Computed values

the reaction Ru(Me-amd)2* → Ru(Me-amd)* + Me-amd* on Ru(0001), Me-amd: N,N'-dimethylacetamidinate
functional: harmonic transition-state theory on RPBE//rev-vdW-DF2
log10 of the forward rate constant in s⁻¹ at 200 °C: 13.0
log10 of the forward rate constant in s⁻¹ at 300 °C: 13.1
log10 of the forward rate constant in s⁻¹ at 400 °C: 13.1
300 °C reverse rate constant per site at unit coverages, log10(k/s⁻¹): 6.6

the reaction MoCp2Cl2* + Al* → MoCp2Cl* + AlCl* on Mo(110)
functional: harmonic transition-state theory on RPBE//rev-vdW-DF2
remark: further bonds break past the saddle
log10 of the forward rate constant in s⁻¹ at 200 °C, per site at unit coverages: 10.0
log10 of the forward rate constant in s⁻¹ at 300 °C, per site at unit coverages: 10.7
log10 of the forward rate constant in s⁻¹ at 400 °C, per site at unit coverages: 11.1
300 °C reverse rate constant per site at unit coverages, log10(k/s⁻¹): -12.8

the reaction CH2C* → CH2* + C* on Rh(111)
functional: harmonic transition-state theory on rev-vdW-DF2
remark: this method missed its lab check on barriers
log10 of the forward rate constant in s⁻¹ at 200 °C: -2.9
log10 of the forward rate constant in s⁻¹ at 300 °C: -0.1
log10 of the forward rate constant in s⁻¹ at 400 °C: 1.9
300 °C reverse rate constant per site at unit coverages, log10(k/s⁻¹): 3.0